| Formula | Space group | Case | Method | Remark | Result |
|---|---|---|---|---|---|
| Pb$_{3}$SnSe$_{4}$ | #65 | - | LDA | - | cell volume per atom 26.7 Å³ per atom |
| InGa7Se8 | P3m1 | -4.5% biaxial strain in the (0001) plane, other dimensions held | PBE+D3(BJ) | - | average nearest-neighbour interatomic distance 2.450 Å; shortest Se nearest-neighbour distance 2.433 Å; first-shell Se bond distance (max.) 2.581 Å |
| Fe2CoMn | P4/mmm | - | MACE-MPA-0 (machine-learned potential) | - | G$_{Hill}$ 59.60 GPa; Hill-averaged Young's modulus 153.4 GPa; elastic stiffness coefficient c$_{11}$ 237.7 GPa; elastic stiffness coefficient c$_{12}$ 0.66 GPa; elastic stiffness coefficient c$_{13}$ 112.3 GPa; elastic stiffness coefficient c$_{33}$ 163.6 GPa |
| CuPt-ordered InGaP$_{2}$ | #160 | - | PBE+D3(BJ) | - | lowest optical-branch frequency at the BZ center (negative for an imaginary mode) 60.10 cm⁻¹ |
| HfTiAs$_{2}$Br$_{2}$ | - | ultrathin sheet, both in-plane lattice constants changed by +1% | PBE+U | doubtful | electron affinity (EA) 3.68 eV |
| W3CoGe2Si6 | C2/m | - | SevenNet-l3i5 (machine-learned potential) | - | cell volume per atom 13.8 Å³ per atom |
| tetragonal BaTiO$_{3}$ | - | biaxial ε$_{∥}$ = +1%, (001) plane | rigid-ion Morse (force field) | doubtful | ΔE vs. the undeformed cell 1.630 meV/atom; half-trace of the in-plane stress tensor (compression negative) 2.030 GPa |
| BaSrTi2O6 | Fm-3m | -2.4% biaxial strain in the (001) plane | rigid-ion Morse (force field) | - | ΔE vs. the undeformed cell 11.17 meV/atom; half-trace of the in-plane stress tensor (compression negative) -6.217 GPa |